r2SCAN molecular dynamics run on Si0.5Ge0.5(100), with OH on each dimer's Si and H on its Ge, on alternate sides of the row, recoil ejection of Si(OH) from the surface, kick along the outward normal to the group Si(OH) as a whole, which has 3 Si-Ge bonds to the surface and whose Si lies 2.10 Å below the highest atom, 1.22 nm² cell at 0 K, one trajectory after a recoil of 7.605 eV finished: net potential-energy increase ΔEp after 105.96 fs = 5.59 eV, net potential-energy increase ΔEp after 131.4 fs = 5.95 eV
r2SCAN molecular dynamics run on clean Ge(100)-p(2×2) buckled-dimer surface after addition of 3.1 Br atoms per nm², recoil ejection of Br from the surface, kick along the outward normal to the Br atom, which has 1 Br-Ge bond to the surface and is outermost, 1.28 nm² cell at 0 K, one trajectory after a recoil of 3.893 eV finished: net potential-energy increase ΔEp after 17.31 fs = 0.68 eV, net potential-energy increase ΔEp after 38.36 fs = 1.58 eV, net potential-energy increase ΔEp after 64.44 fs = 2.32 eV, net potential-energy increase ΔEp after 97.89 fs = 2.85 eV, net potential-energy increase ΔEp after 133.89 fs = 2.98 eV
r2SCAN molecular dynamics run on rearranged form of bare β-Si3N4(0001), one impact of a neutral 25 eV Ar atom, incident along the normal, aimed at a point 0.1 Å from the highest atom, which is N, on a line that passes 0.10 Å from N at the top and 1.47 Å from Si 0.6 Å below the top, slab at 0 K, depths below the host's highest atom, negative above it (remark: one trajectory, not a mean) finished: net potential-energy increase ΔEp after 359.7 fs = 8.31 eV, net potential-energy increase ΔEp after 526.2 fs = 3.94 eV
r2SCAN molecular dynamics run on α-quartz SiO2(0001) with a geminal silanol coverage of 9.7 nm⁻² after HCl addition at 2.8 nm⁻², one impact of a neutral 25 eV Ar atom, incident along the normal, on a line that passes 1.88 Å from Cl 2.1 Å above the top and 0.48 Å from H 0.6 Å above the top, slab at 0 K, depths below the host's highest atom, negative above it (remark: the total energy wasn't well conserved; one trajectory, not a mean) finished: net potential-energy increase ΔEp after 39 fs = 6.60 eV, net potential-energy increase ΔEp after 41.3 fs = 7.74 eV, net potential-energy increase ΔEp after 87.5 fs = 13.61 eV, net potential-energy increase ΔEp after 157.7 fs = 13.50 eV, net potential-energy increase ΔEp after 232.4 fs = 9.69 eV, net potential-energy increase ΔEp after 324.6 fs = 6.65 eV
r2SCAN molecular dynamics run on bare amorphous InGaZnO4, one impact of a neutral 5 eV Cl atom, incident along the normal, aimed at a point 0.1 Å from the highest In atom, on a line that passes 1.69 Å from O at the top and 0.10 Å from In 1.2 Å below the top, slab at 0 K, depths below the host's highest atom, negative above it (remark: one trajectory, not a mean; a learned potential made the glass) finished: net potential-energy increase ΔEp after 91.3 fs = 2.65 eV, net potential-energy increase ΔEp after 130.3 fs = 3.34 eV, net potential-energy increase ΔEp after 171.7 fs = 2.33 eV, net potential-energy increase ΔEp after 212.1 fs = 3.30 eV
r2SCAN molecular dynamics run on (2×1)-O phase on Mo(110), with half a monolayer of O in threefold hollow sites, one impact of a neutral 15 eV Ar atom, incident along the normal, aimed at a point 0.1 Å from the middle of the widest gap between the top atoms, on a line that passes 1.57 Å from Mo 0.1 Å below the top and 1.60 Å from Mo 0.1 Å below the top, slab at 0 K, depths below the host's highest atom, negative above it (remark: one trajectory, not a mean) finished: net potential-energy increase ΔEp after 183.1 fs = 4.16 eV
r2SCAN molecular dynamics run on initially bare MgO(100), with O replaced by 2 F at 8.5 per nm², recoil ejection of MgF4 from the surface, kick along the outward normal to the group MgF4 as a whole with ligands that it shared with its neighbours, which has 1 Mg-O and 6 F-Mg bonds to the surface and whose Mg is outermost, 1.41 nm² cell at 0 K, one trajectory after a recoil of 11.25 eV finished: net potential-energy increase ΔEp after 191.76 fs = 9.06 eV
r2SCAN molecular dynamics run on Si(111), with one H on each top Si atom, then modified (H replaced by Br: 0.9 per nm²), recoil ejection of SiBr from the surface, kick along the outward normal to the group SiBr as a whole, which has 3 Si-Si bonds to the surface and whose Si lies 2.26 Å below the highest atom, 1.15 nm² cell at 0 K, one trajectory after a recoil of 18.78 eV finished: net potential-energy increase ΔEp after 73.42 fs = 8.98 eV, net potential-energy increase ΔEp after 87.69 fs = 10.02 eV, net potential-energy increase ΔEp after 100.46 fs = 10.48 eV
r2SCAN molecular dynamics run on GaN(0001) with 0.75 ML Cl (three per four top-layer Ga atoms), one impact of a neutral 25 eV Kr atom, incident along the normal, on a line that passes 1.42 Å from Cl 1.8 Å above the top and 0.16 Å from Ga 0.1 Å below the top, slab at 0 K, depths below the host's highest atom, negative above it (remark: one trajectory, not a mean) finished: net potential-energy increase ΔEp after 66.5 fs = 9.80 eV, net potential-energy increase ΔEp after 145.1 fs = 14.07 eV, net potential-energy increase ΔEp after 209.7 fs = 11.14 eV, net potential-energy increase ΔEp after 285.5 fs = 8.70 eV, net potential-energy increase ΔEp after 330.4 fs = 8.92 eV, net potential-energy increase ΔEp after 372.5 fs = 8.89 eV
r2SCAN molecular dynamics run on rearranged form of amorphous HfO2 with F, then modified (O replaced by 2 F: 3.3 per nm²), recoil ejection of HfF from the surface, kick along the outward normal to the group HfF as a whole, which has 6 Hf-F bonds to the surface and whose Hf lies 1.82 Å below the highest atom, 1.19 nm² cell at 0 K, one trajectory after a recoil of 15.9 eV (remark: may be off, as the trajectory didn't conserve energy well; a learned potential made the glass) finished: net potential-energy increase ΔEp after 141.75 fs = 8.29 eV, net potential-energy increase ΔEp after 170.66 fs = 8.49 eV, net potential-energy increase ΔEp after 194.66 fs = 8.87 eV, net potential-energy increase ΔEp after 220.96 fs = 8.76 eV, net potential-energy increase ΔEp after 250.65 fs = 9.10 eV
r2SCAN molecular dynamics run on AlN(10-10) with a single OH on each outermost Al and a single H on each outermost N, recoil ejection of NH from the surface, kick along the outward normal to the group NH as a whole, which has 3 N-Al bonds to the surface and whose N lies 2.25 Å below the highest atom, 0.93 nm² cell at 0 K, one trajectory after a recoil of 10.84 eV finished: net potential-energy increase ΔEp after 4.67 fs = 1.75 eV, net potential-energy increase ΔEp after 10.19 fs = 5.40 eV, net potential-energy increase ΔEp after 17.66 fs = 7.39 eV, net potential-energy increase ΔEp after 28.11 fs = 8.01 eV, net potential-energy increase ΔEp after 42.34 fs = 8.92 eV, net potential-energy increase ΔEp after 61.73 fs = 9.79 eV
r2SCAN molecular dynamics run on clean TiN(100) surface, one impact of a neutral 25 eV F atom, incident along the normal, aimed at a point 0.1 Å from the highest Ti atom, on a line that passes 0.10 Å from Ti 0.2 Å below the top and 0.10 Å from N 2.2 Å below the top, slab at 0 K, depths below the host's highest atom, negative above it (remark: one trajectory, not a mean) finished: net potential-energy increase ΔEp after 27.9 fs = 7.70 eV, net potential-energy increase ΔEp after 68.9 fs = 8.62 eV, net potential-energy increase ΔEp after 151.7 fs = 7.64 eV
r2SCAN molecular dynamics run on restructured form of amorphous Al2O3 with F, one impact of a neutral 35 eV Ar atom, incident along the normal, on a line that passes 1.32 Å from F 0.7 Å above the top and 1.45 Å from Al 0.5 Å below the top, slab at 0 K, depths below the host's highest atom, negative above it (remark: one trajectory, not a mean; a learned potential made the glass) finished: net potential-energy increase ΔEp after 205.7 fs = 12.23 eV
r2SCAN molecular dynamics run on initially clean Al(100) with 3.1 Cl atoms added per nm², recoil ejection of AlCl from the surface, kick along the outward normal to the group fragment of 1 Al and 1 Cl as a whole, which has 1 Al-Al and 2 Al-Cl bonds to the surface and whose Al lies 1.87 Å below the highest atom, 1.27 nm² cell at 0 K, one trajectory after a recoil of 5.009 eV finished: net potential-energy increase ΔEp after 14.4 fs = 0.64 eV, net potential-energy increase ΔEp after 28.84 fs = 1.61 eV, net potential-energy increase ΔEp after 48.31 fs = 2.60 eV, net potential-energy increase ΔEp after 69.93 fs = 3.15 eV, net potential-energy increase ΔEp after 108.89 fs = 3.52 eV, net potential-energy increase ΔEp after 175.11 fs = 3.88 eV
r2SCAN molecular dynamics run on monolayer of MoS2, then modified (S replaced by 2 O: 11.5 per nm²), recoil ejection of MoO4 from the surface, kick along the outward normal to the group MoO4 as a whole with ligands that it shared with its neighbours, which has 2 Mo-O and 3 O-Mo bonds to the surface and whose Mo lies 1.85 Å below the highest atom, 1.40 nm² cell at 0 K, one trajectory after a recoil of 24.06 eV finished: net potential-energy increase ΔEp after 85.38 fs = 9.77 eV, net potential-energy increase ΔEp after 101.88 fs = 10.48 eV, net potential-energy increase ΔEp after 118.45 fs = 11.54 eV, net potential-energy increase ΔEp after 141.22 fs = 12.12 eV, net potential-energy increase ΔEp after 164.05 fs = 12.53 eV, net potential-energy increase ΔEp after 173.51 fs = 12.48 eV
r2SCAN molecular dynamics run on bare Pd(100), recoil ejection of Pd from the surface, kick along the outward normal to the Pd atom, which has 8 Pd-Pd bonds to the surface and is outermost, 1.21 nm² cell at 0 K, one trajectory after a recoil of 5.426 eV finished: net potential-energy increase ΔEp after 16.84 fs = 0.44 eV, net potential-energy increase ΔEp after 35.42 fs = 1.20 eV, net potential-energy increase ΔEp after 52.36 fs = 1.90 eV, net potential-energy increase ΔEp after 75.34 fs = 2.80 eV, net potential-energy increase ΔEp after 102.78 fs = 3.63 eV, net potential-energy increase ΔEp after 130.54 fs = 4.18 eV
r2SCAN molecular dynamics run on pristine W(110), one impact of a neutral 25 eV Kr atom, incident along the normal, on a line that passes 0.87 Å from W at the top and 0.84 Å from W 2.1 Å below the top, slab at 0 K, depths below the host's highest atom, negative above it (remark: one trajectory, not a mean) finished: net potential-energy increase ΔEp after 53.3 fs = 8.15 eV, net potential-energy increase ΔEp after 70.4 fs = 10.73 eV, net potential-energy increase ΔEp after 101.2 fs = 9.16 eV, net potential-energy increase ΔEp after 115.5 fs = 10.27 eV, net potential-energy increase ΔEp after 129.7 fs = 10.05 eV, net potential-energy increase ΔEp after 158.1 fs = 10.98 eV